Simulation summary

Within GGA-PBEsol, orthorhombic ordered Hf0.5Zr0.25Ti0.25N (space group Pmm2) is found to have a B0 of 276 GPa.
Within DD-RSH-CAM, monoclinic Ag2Al2SO3 (space group Pc) is found to have a computed energy gap of 3.27 eV.
tetragonal YHfCu (space group P4/nmm) was studied in optB88-vdW, where its heat of formation equals -0.15 eV per atom.
tetragonal CaAg5Si (space group P4/mmm) (keeping the CaPd5Si lattice) was studied in optB88-vdW, where its density of electronic states g(E) within roughly 0.2 eV on either side of the Fermi level equals 0.365 states/eV per atom.
Within PET-OMat-S (machine-learned potential), monoclinic MoTiCN (space group P2/m) is found to have a Hill-averaged shear modulus GH of 152.4 GPa, an E_VRH of 387.3 GPa, a ν (Hill average) of 0.271, a longitudinal sound velocity vl (polycrystalline) of 8.313 km/s, a transverse sound velocity vt of the polycrystalline aggregate of 4.660 km/s and a Debye temperature ΘD from the average sound velocity of 715.6 K.
Within MS2, rock-salt ScSe (space group Fm-3m) (-0.75% biaxial strain in the (110) plane) is found to have a density of electronic states g(E) within roughly 0.2 eV on either side of the Fermi level of 0.574 states/eV per atom, a ⟨vF⟩ of 6.918 10⁵ m/s, an elastic strain energy of 1.531 meV atom⁻¹ and an avg. in-plane stress (+ = tension) of -1.205 GPa.
Rh3Zn (space group P63/mmc) was studied in r²SCAN, where its density of electronic states g(E) within roughly 0.2 eV on either side of the Fermi level equals 1.139 states/eV per atom.
orthorhombic BaCaZnTe3 (space group Cmcm) ([001], [100] shear strain component = +4.5%) was studied in r²SCAN, where its elastic strain energy equals 4.247 meV atom⁻¹ and its τ_shear equals 0.895 GPa.
cubic Ba2ZrNbO6 (space group Fm-3m) was studied in GGA-PBEsol, where its heat of formation equals -3.17 eV per atom.
tetragonal Rb2HgGeSe4 (space group I-4) was studied in GGA-PBEsol, where its electron band mass equals 0.27 m_e.
rhombohedral Ca2Pd3In (space group R-3m) was studied in r²SCAN (remark: without LO-TO splitting), where its highest phonon wavenumber at q = 0 (without LO–TO splitting) equals 236 cm^-1.
Within r²SCAN, tetragonal Nb3Cu2 (space group I4/mmm) (at 4 gigapascals) (remark: without LO-TO splitting) is found to have a highest phonon wavenumber at q = 0 (without LO–TO splitting) of 260 cm^-1.
rhombohedral ordered Mg0.2Cd0.8Se (space group R3m) was studied in GGA-PBEsol, where its electron band mass equals 0.08 m_e.
Within r²SCAN, AuIn2 (space group Fm-3m) is found to have a density of electronic states g(E) within roughly 0.2 eV on either side of the Fermi level of 0.331 states/eV per atom and a ⟨vF⟩ of 12.17 10⁵ m/s.
Within GGA-PBEsol, rhombohedral CdIn2SiO6 (space group R-3) is found to have a hole conductivity effective mass (directional harmonic mean) of 1.593 m_e, a Hill-averaged shear modulus GH of 70.82 GPa, an E_VRH of 184.8 GPa, a stiffness matrix element C11 of 309.9 GPa and a stiffness matrix element C12 of 144.2 GPa.
orthorhombic Li3ClI2 (space group Imm2) was studied in r²SCAN, where its hole conductivity effective mass (directional harmonic mean) equals 1.116 m_e.
Within GGA-PBEsol, HfRhBi (space group F-43m) is found to have a volume of 21.3 A^3/atom.
TiSi3O8 (space group Cmmm) was studied in LDA, where its volume equals 8.2 A^3/atom.
Within LDA, monoclinic Cu2CdTiSTe3 (space group Cm) is found to have a volume of 24.8 A^3/atom.
Within r²SCAN, trigonal SrAl2C2 (space group P-3m1) ((0001) in-plane biaxial strain of -1%) is found to have an elastic strain energy of 2.834 meV atom⁻¹ and an avg. in-plane stress (+ = tension) of -3.198 GPa.
Within HSE06, WSi2C3 (space group Imm2) is found to have a computed energy gap of 0.00 eV.
tetragonal WVGe (space group P4/nmm) was studied in r2SCAN+D3(BJ), where its volume equals 14.3 A^3/atom.
Within rVV10, trigonal Sn2SiS3Se3 (space group P3m1) is found to have a wavenumber of the lowest-lying optical phonon at the Brillouin zone centre (negative if imaginary) of 20.25 cm^-1.
Within MACE-MPA-0 (machine-learned potential), monoclinic RbFeSe2 (space group C2/c) is found to have a volume of 28.8 A^3/atom.